compound  system  functional  remark  enthalpy relative to AbA BcB stacking [meV per unit cell]  interlayer distance between facing atomic planes [Å]  potential step (top vacuum minus bottom vacuum) [mV]
bilayer of WSSe (Se-W-S from the bottom) on WSSe (S-W-Se from the bottom) with its upper layer shifted 5/12 of the cell's long diagonal from AbA AbA stacking  under a vertical pressure of 4 GPa, sites lettered from the bottom, anions in capitals, AbA BcB is at 1/3  r²SCAN+rVV10  not checked against measurements  18.95  3.020  -50.3